r2SCAN+rVV10 gives the (10-10) facet of TaNb2C3 (space group P-3m1) (t_film = 5.4 Å) a mean density of states in a window of roughly ±0.2 eV centred on EF of 0.316 states/eV per atom.
vdW-DF-cx predicts that a (100)-oriented film of WO2 (thickness ≈ 10 Å, S substituted for the outermost O) has a mean density of states in a window of roughly ±0.2 eV centred on EF of 0.370 states/eV per atom.
WC predicts that the (111) facet of L12 Fe3Pt (space group Pm-3m) (t_film = 4.2 Å) has a mean density of states in a window of roughly ±0.2 eV centred on EF of 1.263 states/eV per atom, a spin polarization near EF of -61.38 % and a max. atomic spin moment ms of 2.802 μ_B.
r2SCAN+SOC gives the (100) facet of VWN2 (space group Imm2) (t_film = 7.0 Å) a mean density of states in a window of roughly ±0.2 eV centred on EF of 0.505 states/eV per atom.